crystal, symmetry, functional, remark, formation energy [eV/atom]
Ca₃MgO₄, P4/mmm, DFT (PBE), doubtful: it includes the strain energy of another functional's geometry, -2.8
In4P3As, P-4m2, DFT (PBEsol), -, -0.2
NbTaCSi, R3m, DFT (PBEsol), -, -0.5
BaSrZr₂S₆, P6̄m2, MACE-MPA-0 (machine-learned potential), -, -1.7